Task: estimate the HSE06-D3(BJ)//r2SCAN+rVV10 result for the reaction S (adatom) + Si (top layer) → S (top layer) + Si (adatom) (an adatom's exchange into the top layer) on clean silicon (001) 2×1 surface under an equibiaxial in-plane strain of −3.0% (2.22 nm² slab cell) (remark: not checked against measurements).
Answer: reaction energy 0.85 eV and ΔE<sub>r</sub> (product at best site found) 0.43 eV

Q: What does CCSD(T)//ωB97X-D3(BJ) give for SnCl<sub>4</sub> + CH<sub>3</sub>OH → Sn(CH<sub>3</sub>O)Cl<sub>3</sub> + HCl (gas-phase protonolysis)?
A: The Δ<sub>r</sub>H(298 K) is 44.5 kJ mol⁻¹.

Q: What does r2SCAN give for an O atom (bonded to 1 In, 1 Ga and 1 Zn; 3.19 Å from the defect) at interstitial H (charge -1; as a hydroxyl; nearest metals Ga at 2.4 Å, In at 2.5 Å, Zn at 2.7 Å, In at 2.9 Å and In at 3.0 Å) in low-density amorphous InGaZnO<sub>4</sub> (4.75 g/cm³) (remark: such values missed their lab check; a learned potential made the glass; metals trap two of the electrons, and in HSE06 such forms are almost never as stable as charge +1)?
A: The ¹⁷O QCC (C_Q) is 4.51 MHz and the quadrupolar asymmetry parameter η<sub>Q</sub> is 0.75.

Q: What does transition-state theory on r2SCAN+rVV10 give for tricarbonyl(trimethylenemethane)ruthenium adsorbed on a full inhibitor layer of aniline (bound by aniline + OH* → C6H6N* + H2O; 4.2 per nm²), less one molecule per cell, on amorphous HfO2 with 6.7 OH per nm² (1.19 nm² cell, gas at 10 Pa) (remark: not checked against measurements; one patch of a glass that a learned potential made; with estimated vibrations)?
A: The lg θ<sub>eq</sub> for molecular adsorption at 250 °C, with no reactions considered is -8.9.

Task: estimate the r2SCAN result for layered hexagonal Al<sub>0.67</sub>Sc<sub>0.33</sub>N alloyed with B (16.7% of the cation sublattice), flat layers imposed (wz (0001) in-plane lattice, ε<sub>∥</sub> = +1%, 1 SQS, Al<sub>24</sub>Sc<sub>16</sub>B<sub>8</sub>N<sub>48</sub>) (remark: not checked against measurements).
Answer: energy relative to the wurtzite film 182.8 meV per formula unit

Task: estimate the transition-state theory on rev-vdW-DF2//r2SCAN+rVV10 result for MoCl5 adsorbed on wurtzite CoO(0001) with 5.7 bridging OH per nm² (a model of cobalt's native oxide) (1.40 nm² cell, gas at 10 Pa) (remark: not checked against measurements; includes a rearrangement of the surface; this method nearly closes the oxide's gap).
Answer: lg θ<sub>eq</sub> for molecular adsorption at 250 °C, with no reactions considered 0.0

Task: estimate the r2SCAN+rVV10 result for the reaction Ru(EtCp)2 → C14H17Ru* + H* (by C-H scission; Ru(EtCp)2 = bis(ethylcyclopentadienyl)ruthenium) at a full inhibitor layer of methanethiol (bound by MeSH → CH3S* + ½ H2; 6.1 per nm²) on bare Cu(111) (1.48 nm² cell) (remark: an unconfirmed saddle).
Answer: r‡(C–H) for the reacting atoms 1.74 Å, r‡(H–Cu) for the reacting atoms 1.78 Å and r‡(C–Cu) for the reacting atoms 1.94 Å

Task: estimate the r2SCAN result for the N-for-O substitution in amorphous In-Ga oxide with 2 In to every 1 Ga (O site originally coordinated by Ga (1.90 Å) and three In (2.14, 2.20 and 2.43 Å)) (remark: a learned potential made the glass; not checked against measurements, and a related check on crystals missed; a single hole may be bound too weakly; one site in one model).
Answer: donor level (+1/0) below E<sub>c</sub> 0.44 eV, acceptor level (0/−1) below E<sub>c</sub> 0.38 eV, donor level (+1/0) above E<sub>v</sub> 1.00 eV and acceptor level (0/−1) above E<sub>v</sub> 1.06 eV

Q: What does HSE06 give for monoclinic Hf<sub>0.5</sub>Zr<sub>0.5</sub>O<sub>2</sub> of space group P21/c doped with Gd (6.25% of cation sites) and Sc (6.25% of cation sites), compensated by vacancies on 3.12% of O sites (zero stress, one Hf<sub>14</sub>Zr<sub>14</sub>Gd<sub>2</sub>Sc<sub>2</sub>O<sub>62</sub> special quasirandom structure (SQS)) (remark: not checked against measurements)?
A: The mean electronic dielectric constant is 4.27.

Q: What does HSE06 give for carbon on the oxygen site paired with hydrogen in an interstitial position in ordered Hf<sub>0.5</sub>Zr<sub>0.5</sub>O<sub>2</sub> (space group Pc, No. 7) (polar orthorhombic phase, Hf and Zr in alternate (001) planes, charge 0, spin 1/2, on the O site with 2 Hf and 1 Zr at a mean 2.11 Å, about C1 symmetry, nucleus: O with 2 Hf at 2.05 to 2.16 Å and 1 Zr at 2.15 Å, 2.83 Å from the atom with the most spin) (remark: this charge is never the stable one)?
A: The p-orbital spin population in the atom's PAW sphere is 0.014 electrons.

Q: What does HSE06 give for sodium on the aluminum site in wurtzite aluminium nitride (space group P6<sub>3</sub>mc, No. 186) (energetically preferred configuration in each charge state) (remark: not checked against measurements)?
A: The double acceptor level (−1/−2) above E<sub>v</sub> is 1.84 eV, the pressure coefficient of the (-1/-2) charge transition level with respect to the valence band edge is 3 meV/GPa and the d(E<sub>C</sub> − E<sub>T</sub>)/dp, -1/-2 level is 41 meV/GPa.

Task: estimate the r2SCAN+rVV10 result for the coincidence interface of Cu(111) with W(110) (matched at 10:8 surface cells, rotated by 5.3°, W strained by -0.3% and -2.3%) (remark: not checked against measurements; an idealized interface).
Answer: work of separation between the interfacial Cu layer and the rest of the Cu 3.81 J m⁻²